Relaxed structures from a DFT study of these cases:
- an O vacancy with added H and F near the interface of amorphous HfO2 on amorphous InGaZnO4
- an O vacancy near the interface of amorphous HfO2 on amorphous InGaZnO4

They can include metastable forms and reference structures, such as a clean host or a free molecule. Learned potentials proposed many of the starting structures, and made any amorphous part.

A periodic cell (FGa20HHf40In20O159Zn20), relaxed in r2SCAN:
261
Lattice="11 0 0 0 11 0 0 0 26.3517" pbc="T T T"
O 7.872 1.043 0.045
O 6.047 8.391 0.098
In 1.718 9.309 0.236
O 4.362 5.703 0.43
O 5.17 0.084 0.45
Ga 0.855 4.337 0.716
O 3.433 8.263 0.662
In 9.529 2.161 0.897
O 10.354 5.583 0.872
Zn 5.221 2.023 0.997
O 0.215 7.951 1.114
O 7.607 9.783 1.526
Zn 6.968 7.503 1.6
O 7.172 5.431 1.686
In 4.831 9.572 1.817
O 0.734 10.293 1.834
In 1.863 1.043 1.909
In 9.684 9.579 1.854
O 0.728 2.841 1.978
O 1.83 5.367 1.978
Zn 7.262 0.605 2.062
O 3.642 2.154 2.185
Ga 8.984 5.515 2.236
In 3.629 6.598 2.208
O 6.623 2.433 2.329
O 8.789 7.469 2.273
Ga 0.649 6.773 2.479
O 9.263 0.836 2.619
O 9.211 3.66 2.651
O 5.344 7.755 2.78
O 3.184 10.443 2.824
Zn 2.939 3.774 2.895
Zn 6.187 4.218 2.914
O 1.982 7.832 3.129
O 5.825 10.874 3.379
O 4.492 4.891 3.451
O 10.444 5.934 3.631
Ga 1.597 9.618 3.581
Zn 4.202 0.934 3.712
Zn 8.121 2.455 3.842
In 0.089 3.846 3.801
O 10.332 9.305 3.919
O 1.21 0.618 4.087
O 7.644 6.019 4.481
In 9.108 7.623 4.498
In 10.177 0.386 4.601
O 1.985 4.005 4.578
In 5.76 7.225 4.762
Ga 6.82 10.404 4.827
O 6.736 3.314 4.99
O 3.642 6.816 4.964
O 7.283 8.679 4.96
O 8.141 0.729 5.18
O 10.202 2.624 5.208
O 3.709 1.745 5.378
O 2.037 9.434 5.446
In 3.658 4.798 5.543
Ga 7.255 4.851 5.846
Zn 5.404 2.184 6.033
In 1.985 0.658 6.095
Ga 2.973 8.009 6.143
O 5.956 0.112 6.31
O 5.645 5.646 6.323
O 9.934 7.54 6.435
O 10.95 10.772 6.521
O 4.739 8.496 6.684
Zn 0.373 8.84 6.734
Ga 10.629 3.06 6.955
Ga 7.734 0.999 7.054
O 8.347 4.937 7.332
O 0.097 4.785 7.356
O 1.798 7.466 7.444
Ga 4.857 10.165 7.446
Ga 9.792 6.114 7.537
O 3.282 4.454 7.568
O 0.976 1.929 7.661
O 6.445 2.266 7.662
Zn 5.607 7.031 7.721
O 3.122 10.775 7.702
O 9.17 2.197 7.783
Zn 1.755 5.606 8.047
O 8.452 10.575 7.97
In 10.331 0.428 8.487
O 7.216 7.356 8.714
In 7.735 3.555 8.854
O 0.597 9.623 8.938
O 5.64 10.423 9.068
Zn 2.015 2.304 9.213
Ga 4.21 4.546 9.226
O 4.475 6.5 9.196
O 10.293 6.655 9.284
Ga 2.387 10.084 9.25
Zn 5.525 1.41 9.37
In 7.582 9.274 9.365
O 3.922 2.652 9.615
O 6.06 4.544 9.919
Ga 10.922 8.308 10.048
O 2.46 5.315 10.099
O 3.537 8.921 10.058
O 7.139 2.109 10.257
O 2.224 0.535 10.38
O 9.145 4.001 10.413
O 9.97 0.845 10.545
In 6.316 6.595 10.527
Ga 3.175 7.106 10.495
Ga 9.622 5.707 10.742
O 9.312 8.846 10.697
O 0.955 2.861 10.81
O 1.352 7.714 11.127
Ga 4.897 9.784 11.093
O 6.406 8.666 11.161
In 7.867 0.391 11.289
O 5.303 0.583 11.408
H 0.722 6.452 11.488
Zn 0.684 0.392 11.553
In 3.612 1.725 11.633
Ga 1.732 4.298 11.587
O 8.18 6.325 11.674
In 9.943 2.644 11.763
Zn 6.75 3.256 11.752
O 0.23 5.575 11.76
O 4.497 6.669 11.862
O 3.473 3.786 12.153
O 0.327 9.861 12.618
In 8.66 8.369 12.652
O 7.961 2.024 12.819
O 4.167 9.373 12.778
Ga 4.394 5.165 12.874
O 6.12 4.452 13.09
Ga 1.106 8.296 13.081
O 10.868 1.475 13.189
O 8.186 10.416 13.156
O 2.719 0.994 13.339
Zn 5.518 8.232 13.423
O 1.186 3.9 13.467
O 2.071 6.667 13.52
O 10.456 7.424 13.476
Zn 7.644 5.745 13.57
F 9.542 4.512 13.697
O 7.199 7.584 13.86
Zn 10.187 10.713 13.885
Hf 0.334 5.648 14.138
Zn 3.323 10.293 14.198
Hf 1.444 2.106 14.418
Hf 7.506 0.913 14.631
O 4.284 5.469 14.715
O 1.893 8.822 14.805
O 5.7 2.229 15.06
Hf 3.045 7.101 15.336
O 4.739 8.187 15.31
Hf 5.715 4.19 15.372
O 7.487 5.012 15.407
O 9.046 10.861 15.472
O 0.765 0.329 15.557
O 8.517 2.32 15.693
O 6.144 10.812 15.724
O 2.919 2.606 15.811
O 10.211 5.888 15.83
O 0.142 2.834 15.881
O 1.678 5.579 15.851
O 3.438 10.682 16.09
Hf 9.193 4.196 16.241
Hf 4.55 1.257 16.512
Hf 10.104 1.152 16.589
Hf 1.294 9.703 16.73
Hf 5.836 9.048 16.767
O 7.495 8.023 16.945
O 10.78 8.206 17.104
O 2.386 7.806 17.169
O 5.511 4.335 17.321
Hf 1.793 3.352 17.435
Hf 0.58 6.364 17.44
O 10.89 4.307 17.676
O 10.502 10.569 17.834
O 8.296 4.651 17.922
O 5.06 7.399 17.911
O 5.861 1.473 18.031
Hf 9.037 8.749 18.136
O 3.496 2.318 18.245
Hf 6.704 6.144 18.221
O 9.354 1.99 18.289
O 2.266 10.237 18.345
O 1.054 1.914 18.539
O 5.118 9.906 18.535
O 2.107 5.149 18.551
O 7.962 10.4 18.555
Hf 3.532 8.496 19.026
Hf 5.229 3.221 19.15
O 8.108 7.203 19.227
Hf 9.825 3.781 19.33
O 10.576 6.123 19.311
Hf 9.656 0.414 19.639
Hf 6.303 0.238 19.748
Hf 2.558 0.837 19.66
O 5.808 5.315 19.738
O 1.655 7.774 19.707
O 9.976 8.938 19.968
O 6.844 2.519 20.161
O 4.557 1.268 20.352
Hf 1.38 5.771 20.374
O 8.601 4.785 20.517
O 0.509 0.176 20.592
O 2.988 9.933 20.615
O 0.424 4.019 20.701
O 4.25 7.595 20.669
O 9.69 2.199 20.761
O 4.166 3.818 20.786
O 8.1 0.168 20.92
Hf 9.253 6.687 20.926
Hf 0.78 9.131 21.049
O 2.262 1.994 21.352
O 5.979 9.916 21.442
Hf 4.652 5.715 21.615
Hf 7.526 3.547 21.754
O 0.151 7.013 21.752
Hf 0.379 2.221 21.878
O 7.903 7.82 21.868
O 2.533 5.922 21.989
Hf 4.116 2.325 22.315
O 6.498 5.198 22.296
Hf 4.17 9.22 22.26
Hf 7.89 9.774 22.396
O 2.071 8.682 22.601
O 10.074 9.549 22.556
O 4.02 0.221 22.83
O 8.944 5.615 22.847
O 6.147 2.415 22.864
O 5.08 7.377 23.094
O 4.135 4.279 23.21
O 8.698 2.886 23.265
O 0.606 0.801 23.44
O 0.396 3.389 23.511
Hf 1.513 6.96 23.462
Hf 7.239 6.716 23.568
O 8.508 0.105 24.001
O 7.245 8.756 24.112
O 3.244 2.112 24.282
Hf 9.675 4.414 24.357
Hf 10.387 10.408 24.374
O 3.952 9.26 24.502
O 6.109 0.297 24.553
Hf 7.293 1.986 24.583
O 0.078 6.014 24.601
O 2.939 6.33 24.696
Hf 4.109 0.236 24.865
O 5.88 5.828 24.887
O 0.598 8.616 24.88
Hf 1.19 2.052 25
Hf 3.985 4.34 25.181
O 8.477 6.335 25.248
Hf 4.57 7.409 25.321
O 8.221 3.599 25.617
O 5.552 3.05 25.716
Hf 7.253 10.017 25.787
O 10.778 0.796 25.905
O 10.731 3.33 25.915
Hf 10.138 7.266 25.877
O 9.288 9.245 25.902
O 2.243 3.679 26.006
O 2.365 0.381 26.1
Zn 6.834 4.819 26.25

A periodic cell (FGa20HHf40In20O159Zn20, charge +2), relaxed in r2SCAN:
261
Lattice="11 0 0 0 11 0 0 0 26.3517" pbc="T T T"
O 7.857 1.05 0.053
O 6.034 8.413 0.114
In 1.704 9.332 0.235
O 4.357 5.708 0.434
O 5.168 0.096 0.467
Ga 0.857 4.343 0.723
O 3.418 8.279 0.668
In 9.515 2.168 0.882
O 10.376 5.614 0.884
Zn 5.222 2.031 0.989
O 0.196 7.976 1.131
O 7.628 9.787 1.537
Zn 6.962 7.513 1.598
O 7.17 5.446 1.67
In 4.835 9.576 1.824
In 1.886 1.056 1.914
In 9.691 9.56 1.874
O 0.741 10.305 1.87
O 0.746 2.847 1.987
O 1.825 5.365 2.015
Zn 7.254 0.604 2.073
O 3.657 2.178 2.212
Ga 8.985 5.526 2.218
In 3.616 6.612 2.183
O 6.607 2.437 2.348
O 8.766 7.463 2.323
Ga 0.643 6.789 2.491
O 9.223 3.687 2.62
O 9.236 0.896 2.666
Zn 6.161 4.224 2.844
O 5.329 7.75 2.791
O 3.212 10.467 2.844
Zn 2.957 3.799 2.923
O 1.991 7.83 3.158
O 5.855 10.866 3.421
O 4.518 4.915 3.499
Ga 1.642 9.627 3.585
Zn 4.249 0.968 3.716
O 10.447 5.946 3.654
Zn 8.158 2.461 3.812
In 0.1 3.866 3.775
O 10.309 9.296 3.949
O 1.237 0.618 4.106
O 7.622 5.97 4.531
In 9.094 7.601 4.53
In 10.202 0.387 4.594
O 1.988 3.98 4.62
In 5.753 7.118 4.734
Ga 6.837 10.348 4.859
O 7.244 8.607 5.021
O 6.816 3.206 5.054
O 3.658 6.782 5.054
O 10.177 2.655 5.171
O 8.194 0.615 5.26
O 3.763 1.766 5.415
O 2.097 9.444 5.463
In 3.629 4.758 5.611
Ga 7.258 4.772 5.872
In 2.052 0.621 6.086
Zn 5.489 2.108 6.056
Ga 3.012 8.022 6.188
O 5.999 0.063 6.365
O 5.618 5.508 6.385
O 9.918 7.533 6.489
O 10.993 10.776 6.512
Zn 0.377 8.836 6.739
O 4.762 8.456 6.793
Ga 10.634 3.082 6.9
Ga 7.801 0.947 7.094
O 8.364 4.887 7.349
O 0.105 4.782 7.421
O 1.815 7.495 7.469
Ga 4.913 10.13 7.522
O 1.023 1.963 7.573
Ga 9.774 6.097 7.581
O 6.509 2.208 7.722
O 3.194 4.429 7.699
Zn 5.657 6.96 7.712
O 9.243 2.164 7.772
O 3.204 10.805 7.761
Zn 1.719 5.701 8.146
O 8.541 10.617 8.137
In 10.478 0.449 8.47
Zn 2.262 2.761 8.739
O 7.301 7.232 8.699
O 0.637 9.586 8.841
In 7.812 3.482 8.877
O 5.837 10.365 9.085
Ga 4.316 4.576 9.317
O 4.617 6.463 9.281
O 10.353 6.648 9.335
In 7.653 9.164 9.26
Ga 2.413 10.053 9.267
Zn 5.599 1.389 9.413
O 4.037 2.697 9.517
O 6.177 4.478 10.036
Ga 10.998 8.302 10.005
O 3.702 8.942 9.976
O 2.473 5.54 10.123
O 7.281 1.979 10.29
O 9.207 4.006 10.341
O 2.058 0.381 10.435
O 10.11 0.949 10.508
O 1.457 2.969 10.639
In 6.416 6.587 10.557
Ga 3.258 7.219 10.56
O 9.366 8.967 10.552
Ga 9.72 5.694 10.806
Ga 5.018 9.868 11.047
O 1.457 7.964 11.117
O 6.57 8.735 11.135
O 5.06 0.706 11.228
In 3.313 1.796 11.438
In 8.238 0.634 11.482
In 10.524 2.862 11.486
Ga 1.886 4.522 11.608
Zn 0.645 0.156 11.67
Zn 6.645 3.195 11.745
O 8.26 6.392 11.709
O 0.081 5.079 11.874
O 4.646 6.777 11.942
O 3.634 3.915 12.001
In 8.857 8.432 12.539
O 4.341 9.471 12.745
O 0.005 9.695 12.699
Ga 4.494 5.212 12.899
O 7.528 1.944 12.989
Ga 1.066 8.181 13
O 10.788 1.507 13.055
O 6.212 4.513 13.108
O 8.194 10.365 13.064
O 2.604 0.959 13.234
O 10.453 7.22 13.333
O 2.09 6.532 13.41
Zn 5.551 8.222 13.423
O 1.363 3.794 13.487
Zn 7.8 5.648 13.548
F 9.499 4.39 13.876
O 7.363 7.621 13.925
Zn 10.121 10.776 14.003
Hf 0.365 5.509 14.097
Zn 3.332 10.306 14.102
Hf 1.399 2.022 14.428
O 1.904 8.758 14.649
Hf 7.308 0.99 14.738
O 4.3 5.447 14.731
H 7.53 7.775 14.889
O 5.566 2.256 15.171
Hf 3.033 7.083 15.275
O 4.785 8.13 15.267
Hf 5.741 4.216 15.422
O 7.476 5.141 15.447
O 0.59 0.262 15.462
O 8.867 10.894 15.487
O 5.94 10.799 15.718
O 8.359 2.375 15.768
O 2.805 2.512 15.841
O 0.033 2.795 15.843
O 1.697 5.572 15.823
O 10.242 5.899 15.793
O 3.251 10.667 16.005
Hf 9.188 4.221 16.228
Hf 4.428 1.21 16.562
Hf 9.972 1.157 16.598
O 7.558 8.162 16.708
Hf 1.311 9.715 16.68
Hf 5.808 9.035 16.787
O 2.409 7.834 17.097
O 10.791 8.223 17.059
Hf 1.738 3.338 17.45
O 5.487 4.356 17.355
Hf 0.574 6.373 17.406
O 10.86 4.307 17.645
O 10.449 10.584 17.815
O 8.28 4.649 17.92
O 5.116 7.403 17.916
O 5.804 1.473 18.027
Hf 9.034 8.79 18.075
O 9.301 1.994 18.305
O 3.439 2.309 18.26
Hf 6.674 6.073 18.268
O 2.215 10.266 18.321
O 2.08 5.149 18.529
O 5.043 9.938 18.502
O 7.91 10.402 18.541
O 0.993 1.929 18.57
Hf 3.504 8.505 19.035
O 8.085 7.244 19.125
Hf 5.18 3.197 19.17
Hf 9.799 3.797 19.326
O 10.558 6.126 19.275
Hf 9.633 0.423 19.649
Hf 6.278 0.25 19.75
Hf 2.508 0.836 19.684
O 1.63 7.779 19.663
O 5.798 5.281 19.778
O 9.951 8.933 19.939
O 6.808 2.506 20.162
O 4.519 1.275 20.355
Hf 1.356 5.778 20.357
O 8.565 4.816 20.497
O 0.481 0.173 20.594
O 2.963 9.928 20.594
O 0.395 4.037 20.697
O 4.225 7.587 20.652
O 9.659 2.217 20.761
O 4.123 3.82 20.796
O 8.077 0.171 20.915
Hf 9.231 6.727 20.877
Hf 0.747 9.123 21.037
O 2.227 1.999 21.367
O 5.948 9.924 21.427
Hf 4.623 5.714 21.641
Hf 7.505 3.555 21.745
O 0.127 7.03 21.72
O 7.868 7.829 21.834
Hf 0.345 2.244 21.887
O 2.503 5.925 21.982
Hf 4.09 2.33 22.323
O 6.477 5.198 22.31
Hf 4.147 9.226 22.26
Hf 7.863 9.778 22.392
O 10.046 9.552 22.547
O 2.05 8.687 22.585
O 3.998 0.224 22.832
O 8.937 5.637 22.832
O 6.129 2.422 22.863
O 5.052 7.388 23.086
O 4.114 4.29 23.218
O 8.684 2.901 23.253
O 0.58 0.818 23.444
O 0.385 3.408 23.516
Hf 1.504 6.964 23.455
Hf 7.238 6.721 23.554
O 8.491 0.113 24.002
O 7.231 8.757 24.109
O 3.23 2.115 24.289
Hf 9.665 4.43 24.343
Hf 10.372 10.416 24.366
O 3.934 9.269 24.502
O 6.097 0.302 24.559
Hf 7.282 1.993 24.575
O 0.071 6.025 24.59
O 2.929 6.349 24.699
Hf 4.101 0.244 24.869
O 5.876 5.855 24.886
O 0.593 8.629 24.881
Hf 1.176 2.063 25.004
Hf 3.977 4.349 25.189
O 8.481 6.336 25.246
Hf 4.561 7.427 25.314
O 8.219 3.6 25.61
O 5.546 3.063 25.715
Hf 7.254 10.025 25.789
O 10.768 0.8 25.912
O 10.725 3.348 25.922
Hf 10.141 7.278 25.868
O 9.279 9.246 25.898
O 2.241 3.687 26.015
O 2.361 0.395 26.119
Zn 6.848 4.839 26.224

A periodic cell (FGa20HHf40In20O159Zn20), relaxed in r2SCAN:
261
Lattice="11 0 0 0 11 0 0 0 26.3517" pbc="T T T"
O 7.872 1.026 0.068
O 6.036 8.389 0.125
In 1.713 9.307 0.239
O 4.37 5.69 0.428
O 5.172 0.088 0.476
Ga 0.87 4.329 0.724
O 3.426 8.253 0.667
In 9.524 2.151 0.881
O 10.373 5.586 0.861
Zn 5.217 2.024 1
O 0.197 7.947 1.141
O 7.618 9.771 1.547
Zn 6.943 7.475 1.61
O 7.163 5.418 1.675
In 4.841 9.559 1.819
In 1.878 1.049 1.893
In 9.683 9.53 1.867
O 0.738 10.285 1.869
O 0.75 2.844 1.995
O 1.821 5.357 2.025
Zn 7.252 0.597 2.067
O 3.646 2.175 2.217
Ga 8.988 5.509 2.193
In 3.625 6.585 2.175
O 8.751 7.436 2.323
O 6.602 2.43 2.361
Ga 0.65 6.784 2.513
O 9.219 3.675 2.614
O 9.233 0.889 2.664
O 5.317 7.738 2.809
O 3.209 10.47 2.816
Zn 6.16 4.217 2.895
Zn 2.958 3.786 2.961
O 1.999 7.83 3.159
O 5.836 10.863 3.407
O 4.502 4.913 3.511
Ga 1.651 9.635 3.564
Zn 4.233 0.962 3.72
O 10.438 5.935 3.65
Zn 8.151 2.459 3.824
In 0.087 3.855 3.776
O 10.265 9.282 3.941
O 1.218 0.636 4.086
In 9.054 7.59 4.531
In 10.184 0.372 4.579
O 1.967 3.974 4.641
O 7.572 5.975 4.551
In 5.709 7.122 4.773
Ga 6.802 10.348 4.857
O 6.788 3.223 5.047
O 7.209 8.61 5.015
O 3.615 6.763 5.067
O 8.162 0.619 5.24
O 10.142 2.665 5.171
O 3.74 1.775 5.416
O 2.118 9.49 5.413
In 3.578 4.753 5.678
Ga 7.219 4.78 5.9
In 2.02 0.622 6.08
Zn 5.467 2.111 6.069
Ga 2.956 8.042 6.151
O 5.938 0.065 6.342
O 5.56 5.487 6.4
O 9.855 7.54 6.494
O 10.966 10.766 6.487
O 4.702 8.45 6.788
Zn 0.31 8.839 6.786
Ga 10.605 3.116 6.901
Ga 7.792 0.951 7.074
O 0.081 4.821 7.41
O 8.339 4.896 7.354
O 1.746 7.531 7.411
O 0.992 1.973 7.543
Ga 4.836 10.139 7.508
Ga 9.742 6.117 7.614
O 6.526 2.209 7.71
O 9.231 2.158 7.752
O 3.143 4.457 7.779
Zn 5.46 6.907 7.765
O 3.116 10.778 7.768
O 8.52 10.609 8.098
Zn 1.686 5.765 8.195
In 10.449 0.466 8.451
Zn 2.274 2.834 8.634
O 7.128 7.272 8.664
O 0.56 9.629 8.842
In 7.804 3.47 8.893
O 5.79 10.401 9.035
In 7.567 9.181 9.216
Ga 2.345 10.044 9.315
Zn 5.679 1.353 9.44
O 4.079 2.565 9.377
O 4.491 6.324 9.352
O 10.26 6.77 9.355
Ga 4.409 4.432 9.513
O 3.703 8.94 9.92
O 9.365 4.041 10.108
O 6.258 4.45 10.072
Ga 10.858 8.428 10.085
O 2.034 5.868 10.155
O 7.349 1.952 10.348
O 2.087 0.373 10.513
O 10.134 0.944 10.511
O 1.49 3.057 10.521
In 6.329 6.627 10.561
Ga 3.145 7.287 10.598
O 9.219 9.122 10.609
Ga 9.67 5.708 10.791
O 1.4 8.269 11.101
O 6.502 8.812 11.093
Ga 4.944 9.896 11.081
O 5.085 0.725 11.263
In 3.337 1.858 11.348
In 10.53 2.868 11.343
O 3.75 4.156 11.447
In 8.309 0.523 11.513
Ga 1.826 4.628 11.499
O 8.175 6.402 11.52
Zn 0.684 0.259 11.771
Zn 6.73 3.156 11.872
O 4.543 6.847 11.91
O 10.925 4.994 11.972
In 8.528 8.325 12.528
O 4.181 9.501 12.738
O 10.939 9.837 12.699
Ga 4.416 5.237 12.8
O 0.168 1.77 12.971
O 7.768 1.946 13
Ga 0.983 8.344 12.978
O 6.01 4.383 13.199
O 10.353 7.341 13.237
O 8.142 10.349 13.186
O 2.888 1.264 13.324
O 1.852 4.121 13.343
O 1.96 6.733 13.337
Zn 5.407 8.258 13.449
O 7.079 7.527 13.748
Zn 7.481 5.698 13.836
H 8.797 4.806 13.888
Hf 0.276 5.666 14.03
Zn 3.301 10.442 14.126
Zn 9.988 10.363 14.225
Hf 1.598 2.399 14.307
F 10.662 3.775 14.61
O 4.152 5.608 14.586
O 1.859 8.877 14.659
Hf 7.412 1.016 14.77
O 5.811 2.266 15.235
Hf 2.945 7.207 15.21
O 4.668 8.262 15.307
O 0.396 10.962 15.406
Hf 5.232 4.154 15.513
O 8.659 2.413 15.691
O 1.596 5.7 15.706
O 10.09 6.047 15.745
O 5.967 10.802 15.728
O 8.796 10.866 15.687
O 3.34 2.98 15.805
O 7.001 5.193 15.816
O 3.166 10.889 15.993
Hf 8.94 4.409 16.083
O 0.839 2.225 16.18
Hf 4.553 1.22 16.562
Hf 10.105 1.152 16.597
Hf 1.288 9.714 16.709
Hf 5.84 9.008 16.772
O 7.533 8.063 16.875
O 2.384 7.858 17.096
O 10.766 8.224 17.107
Hf 0.491 6.324 17.318
O 10.823 4.211 17.388
Hf 1.878 3.298 17.541
O 5.23 4.294 17.467
O 8.296 4.606 17.937
O 5.075 7.392 17.892
O 10.513 10.613 17.901
O 5.89 1.457 18.076
Hf 6.675 6.047 18.112
Hf 9.023 8.75 18.13
O 3.457 2.116 18.242
O 9.367 1.946 18.32
O 2.245 10.289 18.351
O 2.028 5.166 18.465
O 5.08 9.927 18.49
O 7.948 10.38 18.63
O 1.055 2.186 18.956
Hf 3.516 8.51 19.004
O 8.085 7.155 19.141
Hf 5.226 3.168 19.213
Hf 9.905 3.772 19.22
O 10.577 6.036 19.21
Hf 9.643 0.44 19.676
Hf 2.541 0.823 19.734
O 5.839 5.266 19.727
O 1.651 7.791 19.691
Hf 6.317 0.227 19.777
O 9.954 8.806 19.986
O 6.853 2.488 20.209
Hf 1.381 5.789 20.325
O 4.559 1.264 20.397
O 8.655 4.748 20.457
O 0.482 0.135 20.625
O 4.254 7.577 20.631
O 3.003 9.91 20.623
O 9.671 2.24 20.77
O 4.106 3.807 20.777
O 0.409 4.092 20.765
Hf 9.239 6.667 20.83
O 8.102 0.166 20.981
Hf 0.75 9.095 21.049
O 5.983 9.875 21.44
O 2.281 1.944 21.474
Hf 4.681 5.697 21.567
Hf 7.634 3.536 21.741
O 0.143 6.977 21.706
Hf 0.385 2.282 21.858
O 2.549 5.907 21.948
O 7.92 7.775 21.861
Hf 4.175 9.196 22.249
Hf 4.143 2.317 22.338
O 6.513 5.162 22.27
Hf 7.897 9.729 22.406
O 2.062 8.651 22.598
O 10.066 9.513 22.577
O 4.044 0.199 22.848
O 8.931 5.524 22.822
O 6.194 2.418 22.886
O 5.081 7.35 23.072
O 4.154 4.269 23.204
O 8.76 2.831 23.287
Hf 1.535 6.909 23.413
O 0.573 0.816 23.451
O 0.434 3.403 23.529
Hf 7.252 6.668 23.54
O 8.504 0.067 24.03
O 7.237 8.718 24.122
O 3.276 2.104 24.319
Hf 9.692 4.402 24.354
Hf 10.399 10.404 24.373
O 3.959 9.238 24.504
O 6.118 0.28 24.574
Hf 7.321 1.962 24.567
O 0.095 6.009 24.578
O 2.952 6.316 24.687
Hf 4.123 0.214 24.872
O 5.896 5.821 24.885
O 0.604 8.622 24.895
Hf 1.195 2.046 24.994
Hf 3.989 4.322 25.168
O 8.512 6.323 25.22
Hf 4.582 7.396 25.299
O 8.232 3.581 25.619
O 5.562 3.061 25.741
Hf 7.27 9.996 25.791
O 10.793 0.784 25.932
O 10.746 3.318 25.928
Hf 10.162 7.259 25.854
O 9.291 9.226 25.92
O 2.252 3.678 26.017
O 2.374 0.365 26.117
Zn 6.819 4.773 26.243
